Computed values

ωB97M-V/SMD//B3LYP-D4 gives the fourth transition state in the aqueous cleavage of the Ge-O bond of GeF3-OSi(OH)3 (a cluster model of a silicate of Ge) by H2O2 (keeping its O-O bond) (3 further explicit waters, etchant at 1 mol/L, associative path; at this point: Ge-O breaks) a Ge(central)–O(leaving) Wiberg index of 0.08, a q_IAO(central Ge) of 1.86 e and a partial charge on the leaving oxygen from intrinsic atomic orbital analysis of -0.89 e.
ωB97M-V/SMD//B3LYP-D4 predicts that the second intermediate in the aqueous cleavage of the Ge-O bond of Ge(OH)3-OSiH3 (a cluster model of SiGe's oxide) by H3PO4 (6 further explicit waters, etchant at 1 mol/L, associative path; at this point: adduct) has a Ge(central)–O(leaving) Wiberg index of 0.38, a q_IAO(central Ge) of 1.75 e and a partial charge on the leaving oxygen from intrinsic atomic orbital analysis of -0.84 e.
ωB97M-V/SMD//B3LYP-D4 gives the second transition state in the aqueous cleavage of the Ge-O bond of GeF3-OSi(OH)3 (a cluster model of a silicate of Ge) by water (3 further explicit waters, in pure water, associative path; at this point: Ge-O forms) a Ge(central)–O(leaving) Wiberg index of 0.71, a q_IAO(central Ge) of 1.89 e, a partial charge on the leaving oxygen from intrinsic atomic orbital analysis of -0.98 e and a WBI(Ge–O, forming) of 0.04.